Computed values

[HSE06] 3R-AlCuO2: computed electronic band gap = 3.48 eV